Computed values

Crystal, Symmetry, Method, Remark, Conduction-band effective mass [m_e]
cubic AlPtV, No. 216, r2SCAN, doubtful: the gap is so narrow that the bands may be inverted, 0.15
CsHS3, P21, HSE06, -, 1.07